CoSi2 (I4/mcm) by DFT-LDA => density of states N(E) averaged over approximately E$_{F}$ ± 0.4 eV 0.358 states/eV per atom
In$_{2}$Au$_{4}$BiSb (Amm2), (1,1) superlattice by BEEF-vdW => density of states N(E) averaged over approximately E$_{F}$ ± 0.4 eV 0.404 states/eV per atom
CaLaTeSe (P4/mmm), (1,1) superlattice by r2SCAN+SOC => density of states N(E) averaged over approximately E$_{F}$ ± 0.4 eV 0.380 states/eV per atom
MoWIr2Co4 (Amm2), 1 + 1 superlattice by DFT (PBEsol) => density of states N(E) averaged over approximately E$_{F}$ ± 0.4 eV 0.832 states/eV per atom, DOS spin polarization near E$_{F}$ 0.92 %, max. atomic spin moment m$_{s}$ 0.480 μB
ScSe$_{2}$ (P4/nmm) by HSE06 hybrid DFT => density of states N(E) averaged over approximately E$_{F}$ ± 0.4 eV 0.134 states/eV per atom
Zn2SeS (P4/mmm), 1 + 1 superlattice by DFT-LDA => density of states N(E) averaged over approximately E$_{F}$ ± 0.4 eV 0.296 states/eV per atom
Cu4NiAg (Amm2) by vdW-DF-cx => density of states N(E) averaged over approximately E$_{F}$ ± 0.4 eV 0.452 states/eV per atom
ZrPt2Ga (P63/mmc) by WC => density of states N(E) averaged over approximately E$_{F}$ ± 0.4 eV 0.434 states/eV per atom
MoWB (P4/mbm), 1 + 1 superlattice by DFT-LDA => density of states N(E) averaged over approximately E$_{F}$ ± 0.4 eV 0.597 states/eV per atom
V$_{2}$Ru$_{3}$Ir$_{3}$ (R$\bar{3}$m), (2,2) superlattice by HSE06 hybrid DFT => density of states N(E) averaged over approximately E$_{F}$ ± 0.4 eV 0.596 states/eV per atom
Nb$_{2}$CrRh (P4/mmm) by DFT (PBEsol) => density of states N(E) averaged over approximately E$_{F}$ ± 0.4 eV 0.801 states/eV per atom
AlGa (C2/m), 2 + 2 superlattice by DFT (PBEsol) (remark: doubtful: it relaxed to a cell whose proportions differ from the given one's by over 8%) => density of states N(E) averaged over approximately E$_{F}$ ± 0.4 eV 0.396 states/eV per atom
Nb2Al3Pt3 (Pmmm), 1 + 1 superlattice by SCAN+rVV10 => density of states N(E) averaged over approximately E$_{F}$ ± 0.4 eV 0.685 states/eV per atom
FeCoNi$_{2}$ (Pmm2) by SCAN => density of states N(E) averaged over approximately E$_{F}$ ± 0.4 eV 0.584 states/eV per atom, DOS spin polarization near E$_{F}$ -52.66 %, max. atomic spin moment m$_{s}$ 3.037 μB
CuPtCo$_{2}$O$_{4}$ (P2/c), (2,2) superlattice by DFT (PBEsol) => density of states N(E) averaged over approximately E$_{F}$ ± 0.4 eV 0.553 states/eV per atom
Ir4SiGe (Pmc21), 1 + 1 superlattice by r2SCAN meta-GGA => density of states N(E) averaged over approximately E$_{F}$ ± 0.4 eV 0.484 states/eV per atom
SrAu$_{2}$Sn$_{2}$ (P4/nmm) by rev-vdW-DF2 => density of states N(E) averaged over approximately E$_{F}$ ± 0.4 eV 0.425 states/eV per atom
WV$_{4}$ (I4/m) by DFT (PBEsol) => density of states N(E) averaged over approximately E$_{F}$ ± 0.4 eV 1.373 states/eV per atom
BaSrCa$_{2}$Ag$_{2}$ (C2/m), (2,2) superlattice by DFT (PBEsol) => density of states N(E) averaged over approximately E$_{F}$ ± 0.4 eV 0.897 states/eV per atom
Fe2Ni5Pd5 (Pmmm), 1 + 1 superlattice by r2SCAN-L => density of states N(E) averaged over approximately E$_{F}$ ± 0.4 eV 0.896 states/eV per atom, DOS spin polarization near E$_{F}$ -63.65 %, max. atomic spin moment m$_{s}$ 3.199 μB
L12 Pt3Pb (Pm-3m) by HSE06 hybrid DFT => density of states N(E) averaged over approximately E$_{F}$ ± 0.4 eV 0.221 states/eV per atom
Rh2AlGa (P-3m1), 3 + 3 superlattice by DFT-LDA => density of states N(E) averaged over approximately E$_{F}$ ± 0.4 eV 0.415 states/eV per atom
HfInN$_{2}$ (P4/nmm), (4,4) superlattice by r2SCAN meta-GGA => density of states N(E) averaged over approximately E$_{F}$ ± 0.4 eV 0.195 states/eV per atom
ordered Cr$_{3}$Sn$_{0.5}$Ge$_{0.5}$ (P$\bar{3}$m1), (2,2) superlattice by HSE06 hybrid DFT => density of states N(E) averaged over approximately E$_{F}$ ± 0.4 eV 0.453 states/eV per atom